First-principles data

C–Ru pair (neutral atoms, isolated), lowest-energy electronic state found by scalar-relativistic r²SCAN => highest occupied orbital energy (1 Å apart) -3.41 eV, highest occupied orbital energy (1.1 Å apart) -3.39 eV, highest occupied orbital energy (1.2 Å apart) -3.43 eV, highest occupied orbital energy (1.3 Å apart) -3.50 eV, highest occupied orbital energy (1.4 Å apart) -3.60 eV
Br-atom loss on electron ionization of gaseous ZrBr₂ (products: ZrBr⁺ + Br + 2 e⁻) by B2GP-PLYP-D3(BJ)//ωB97X-D3(BJ) (remark: not checked against measurements) => thermochemical threshold energy at 0 K 11.23 eV
SiH₃N(CH₃)₂* → SiH₂N(CH₃)₂* + H* on W(110) by harmonic transition-state theory on r²SCAN+rVV10//rev-vdW-DF2 (remark: the same calculation in rev-vdW-DF2 missed its lab check on barriers; it probably has a faster way to split) => log10 of the forward rate constant in s⁻¹ (200 °C) 12.6, log10 of the forward rate constant in s⁻¹ (300 °C) 12.7, log10 of the forward rate constant in s⁻¹ (400 °C) 12.8, log10 of the backward rate constant in s⁻¹ (300 °C, per site at unit coverages) 9.7, log10 of the reaction probability per collision from the gas (300 °C) 0.0
Cu₂O(100) with 5.6 bridging OH/nm² (model of native copper oxide), bis(ethylcyclopentadienyl)ruthenium adsorbed on a full inhibitor layer of acetic acid (bound by AcOH + OH* → C2H3O2* + H2O; 5.6 per nm²), less one molecule per cell,, 1.43 nm² of surface per supercell by transition-state theory on r²SCAN+rVV10 (remark: not checked against measurements; with estimated vibrations) => Arrhenius activation energy of molecular desorption (250 °C) 0.63 eV, log10 of the prefactor of molecular desorption in s⁻¹ (250 °C) 18.2, log10 of the rate constant of molecular desorption in s⁻¹ (150 °C) 10.7, log10 of the rate constant of molecular desorption in s⁻¹ (250 °C) 12.2
zircon-type HfO₄Si, vacancy–B complex (V_O–B_Si), lowest-energy structure taken separately for each charge by DFT-HSE06 (remark: the supercell may bias an open shell's anisotropy; not checked against measurements) => lowest principal value of the elastic dipole (positive if it expands the crystal) (charge +2, Fermi level at the valence band top) -8.1 eV, middle principal value of the elastic dipole (positive if it expands the crystal) (charge +2, Fermi level at the valence band top) -3.4 eV, highest principal value of the elastic dipole (positive if it expands the crystal) (charge +2, Fermi level at the valence band top) 5.7 eV
F on O's site in amorphous In-Ga-Zn oxide (In:Ga:Zn = 1:3:2), mean over sites, Fermi level at the conduction band minimum, against ½F2 and ½O2 by DFT-HSE06 (remark: a learned potential made the glass; not checked against measurements; some of its traps are shallow in r2SCAN, and may ionise in a larger cell) => formation energy (charge -1) 0.46 eV
SiO_ads on iridium (211) by RPBE//rev-vdW-DF2 (remark: the same calculation in rev-vdW-DF2 missed its lab check) => adsorption energy (negative if bound) -3.33 eV, formation energy (against H2O(g), SiH4(g) and H2(g)) -1.98 eV
abstraction TiF₄(g) + SiH₃(g) → TiF₃(g) + SiH₃F(g) by transition-state theory with Eckart tunneling on PBE0-D3(BJ)//ωB97X-D3(BJ) (remark: not checked against measurements) => log10 of the rate constant in cm³ molecule⁻¹ s⁻¹ (100 °C, high-pressure limit) -15.9, log10 of the rate constant in cm³ molecule⁻¹ s⁻¹ (200 °C, high-pressure limit) -15.2, log10 of the rate constant in cm³ molecule⁻¹ s⁻¹ (300 °C, high-pressure limit) -14.6, log10 of the rate constant in cm³ molecule⁻¹ s⁻¹ (400 °C, high-pressure limit) -14.3